Calculated properties

O6Sn2Zr [Cmmm, No. 65]
functional: PBEsol
mass per unit volume: 6.32 g/cm^3
ΔE vs. competing phases: 30 meV atom⁻¹

InSb [Pbam, No. 55]
functional: r²SCAN+rVV10
mass per unit volume: 5.57 g/cm^3
ΔE vs. competing phases: 45 meV atom⁻¹
cohesive energy: 2.88 eV per atom
measured: InSb (cubic, F-43m): density 5.78 g/cm³; InSb (zincblende, F-43m): cohesive energy 128 kcal/mol

AlN [R-3c, No. 167]
functional: r2SCAN
mass per unit volume: 2.14 g/cm^3
ΔE vs. competing phases: 602 meV atom⁻¹
cohesive energy: 5.22 eV per atom
measured: AlN (P63mc): cohesive energy 267.8 kcal/mol; AlN (hexagonal, P63mc): density 3.26 g/cm³ (theoretical)

LiNi2O4 [I41/amd, No. 141]
functional: r²SCAN+U
mass per unit volume: 4.84 g/cm^3
ΔE vs. competing phases: 33 meV atom⁻¹
total DOS at the Fermi energy: 0.44 per eV per atom

AgCaLaSSe2 [Cmcm, No. 63]
functional: r2SCAN
mass per unit volume: 5.49 g/cm^3
ΔE vs. competing phases: 36 meV atom⁻¹
cohesive energy: 4.62 eV per atom

In4S3Se2 [C2/m, No. 12]
functional: r²SCAN+rVV10
mass per unit volume: 5.70 g/cm^3
ΔE vs. competing phases: 65 meV atom⁻¹
cohesive energy: 3.46 eV per atom
total DOS at the Fermi energy: 0.24 per eV per atom

CF4 [I-43m]
functional: r²SCAN+rVV10
mass per unit volume: 2.22 g/cm^3
ΔE vs. competing phases: 10 meV atom⁻¹
cohesive energy: 4.24 eV per atom

Cu3LaO4 [Pm-3n, No. 223]
functional: r2SCAN
mass per unit volume: 6.89 g/cm^3
ΔE vs. competing phases: 65 meV atom⁻¹
cohesive energy: 4.95 eV per atom
total DOS at the Fermi energy: 0.34 per eV per atom

AgGaP4SiSn [Pc, No. 7]
functional: r2SCAN
mass per unit volume: 4.36 g/cm^3
ΔE vs. competing phases: 28 meV atom⁻¹
cohesive energy: 3.60 eV per atom

Ba3Lu2Mg2O11Zn3 [F-43m, No. 216]
functional: r2SCAN
mass per unit volume: 6.46 g/cm^3
ΔE vs. competing phases: 37 meV atom⁻¹
cohesive energy: 5.31 eV per atom

Ge4K4Nb3O20Ta [P21, No. 4]
functional: r2SCAN
mass per unit volume: 4.09 g/cm^3
ΔE vs. competing phases: 1 meV atom⁻¹
cohesive energy: 5.66 eV per atom

C3GeMo2Zr2 [P63/mmc, No. 194]
functional: r2SCAN
mass per unit volume: 7.69 g/cm^3
ΔE vs. competing phases: 32 meV atom⁻¹
cohesive energy: 6.71 eV per atom
total DOS at the Fermi energy: 0.54 per eV per atom

MgNa2Te2 [Ibam, No. 72]
functional: r²SCAN+rVV10
mass per unit volume: 3.54 g/cm^3
cohesive energy: 2.89 eV per atom

La5O2Zn2 [Ima2, No. 46]
functional: r²SCAN+rVV10
mass per unit volume: 6.09 g/cm^3
ΔE vs. competing phases: 74 meV atom⁻¹
cohesive energy: 4.82 eV per atom
total DOS at the Fermi energy: 0.54 per eV per atom

Y4Rh3 [I-43d]
functional: r2SCAN
mass per unit volume: 7.00 g/cm^3
ΔE vs. competing phases: 51 meV atom⁻¹
cohesive energy: 5.43 eV per atom
total DOS at the Fermi energy: 0.59 per eV per atom

Ag2AsBrHg2I2 [P-4m2, No. 115]
functional: r2SCAN
mass per unit volume: 6.32 g/cm^3
ΔE vs. competing phases: 61 meV atom⁻¹
cohesive energy: 1.91 eV per atom

Li4Cu2NbVS8 [P-4m2]
functional: HSE06
mass per unit volume: 2.32 g/cm^3
ΔE vs. competing phases: 27 meV atom⁻¹

IrRe6 [P63/m, No. 176], ISPIN = 1
functional: r2SCAN
mass per unit volume: 21.31 g/cm^3
cohesive energy: 7.60 eV per atom
total DOS at the Fermi energy: 0.71 per eV per atom

Ba15O14 [R-3m, No. 166]
functional: optB86b-vdW
mass per unit volume: 5.92 g/cm^3
ΔE vs. competing phases: 10 meV atom⁻¹
total DOS at the Fermi energy: 0.13 per eV per atom

CuMnNi6 [Fm-3m, No. 225]
functional: r2SCAN
mass per unit volume: 8.92 g/cm^3
ΔE vs. competing phases: 58 meV atom⁻¹
cohesive energy: 4.42 eV per atom
total DOS at the Fermi energy: 0.93 per eV per atom

Ag2LiS3SbSe [P1, No. 1]
functional: r2SCAN
mass per unit volume: 4.48 g/cm^3
ΔE vs. competing phases: 21 meV atom⁻¹
cohesive energy: 3.10 eV per atom

Au2NiO4 [I4/mmm, No. 139]
functional: r²SCAN+U
mass per unit volume: 8.44 g/cm^3
ΔE vs. competing phases: 148 meV atom⁻¹

As6Cd3MgSb2 [P1, No. 1]
functional: r²SCAN+rVV10
mass per unit volume: 5.60 g/cm^3
ΔE vs. competing phases: 34 meV atom⁻¹
cohesive energy: 2.65 eV per atom

MgN3Zr2 [Immm, No. 71]
functional: r2SCAN
mass per unit volume: 5.95 g/cm^3
ΔE vs. competing phases: 19 meV atom⁻¹
cohesive energy: 6.30 eV per atom
total DOS at the Fermi energy: 0.20 per eV per atom

GeTe [Cmc21, No. 36]
functional: r²SCAN+D4
mass per unit volume: 5.79 g/cm^3
ΔE vs. competing phases: 45 meV atom⁻¹
measured: GeTe (rhombohedral, low-temperature, R3m): density 6.2 g/cm³ (experimental density)

antifluorite Li2Te [Fm-3m, No. 225]
functional: r²SCAN+rVV10
mass per unit volume: 3.45 g/cm^3
ΔE vs. competing phases: -243 meV atom⁻¹
cohesive energy: 3.09 eV per atom
measured: density 3.39 g/cm³ (fluorite, X-ray), cohesive energy 2.97 eV per atom (heats of formation)

Ni3S2Se [Imm2, No. 44]
functional: r2SCAN
mass per unit volume: 5.30 g/cm^3
ΔE vs. competing phases: 80 meV atom⁻¹
cohesive energy: 4.08 eV per atom
total DOS at the Fermi energy: 0.77 per eV per atom

BeAlTiO3(BO3) [R3]
functional: r²SCAN+U
mass per unit volume: 3.70 g/cm^3
ΔE vs. competing phases: 92 meV atom⁻¹

Na5InP6O18 [P1]
functional: r²SCAN+rVV10
mass per unit volume: 3.02 g/cm^3
cohesive energy: 5.03 eV per atom

NaSbTeO6 [P312]
functional: r²SCAN+rVV10
mass per unit volume: 5.19 g/cm^3
ΔE vs. competing phases: -38 meV atom⁻¹
cohesive energy: 4.13 eV per atom

Cu8Se11Si29 [Pmm2, No. 25]
functional: r2SCAN
mass per unit volume: 3.73 g/cm^3
ΔE vs. competing phases: 59 meV atom⁻¹
cohesive energy: 4.19 eV per atom
total DOS at the Fermi energy: 0.14 per eV per atom

La3AlTe6 [Cmc21]
functional: r2SCAN
mass per unit volume: 5.50 g/cm^3
ΔE vs. competing phases: 17 meV atom⁻¹
cohesive energy: 4.44 eV per atom